Calculated properties

1. amorphous InGaZnO4, O atom (bonded to 1 In and 2 Ga; 3.46 Å from the defect) at an O vacancy holding one H (charge +1; as H on metal; the missing O was bonded to 2 Ga and 1 Zn; nearest metals Ga at 1.9 Å, Zn at 2.4 Å, Ga at 2.9 Å, Ga at 3.0 Å and In at 3.5 Å): DFT (r2SCAN) (remark: such values missed their lab check; a learned potential made the glass) C_Q(¹⁷O) 4.75 MHz, electric-field-gradient (EFG) asymmetry η 0.37